DFT results

## ReNClF₅ (P2₁/m, #11)
r2SCAN+rVV10 results
volume: 15.3 Å³/atom

## BaCaHf₂O₆ (I4̄2m, #121)
r2SCAN results
volume: 13.7 Å³/atom

## Nb₄SiSb₂ (I4/mcm, #140)
PBE results
density: 7.91 g/cm³
energy above competing phases: -8 meV/atom
cohesive energy: 5.87 eV/atom
states at Fermi level: 0.65 per eV per atom

## AgMnSbBr₆ (P312, #149)
r2SCAN+U+rVV10 results
theoretical least direct gap: 2.53 eV

## Gd₃NCl₆ (Cm, #8)
r2SCAN+rVV10 results
remark: the magnetic order is undecided
largest atomic moment: 6.90 μB
magnetisation: 0.37 T
lead of parallel spins over the best other order: -2 meV per magnetic atom

## Na2CuAlP2 (Ibam)
PBEsol, at 300 K with vibrations results
volume at 300 K with vibrations by PBEsol: 18.15 Å³ per atom

## LaBC₇ (Ama2, #40)
PBE results
formation energy: -0.10 eV/atom

## Rb3CuSnO5 (P21/m)
r2SCAN+rVV10 results
volume: 18.9 Å³/atom